Computed values

TiGe2 (titanium digermanide) (space group P21/m) / r2SCAN / lattice constant a: 3.654 Å / lattice constant b: 3.675 Å / lattice constant c: 7.406 Å / density: 6.654 g/cm³ / mean distance to the nearest neighbour: 2.602 Å / mean distance from Ge to its 8 nearest neighbours: 2.701 Å [measured: TiGe2 (TiSi2 type, Fddd): density 6.69 g/cm³ (X-ray)]
Ta4Se3S3 (space group Pm) / HISS+SOC / calculated band gap: 0.00 eV
Sc6FeSe2 (space group P-62m), (10-10) face, 19.0 Å thick film / LDA (remark: doubtful: it includes the strain energy of another functional's geometry) / surface energy: 0.90 J/m²
Mg2YPd5 (space group I4/mmm) / r²SCAN-L / density of states within about 0.4 eV of the Fermi level: 0.332 states/eV per atom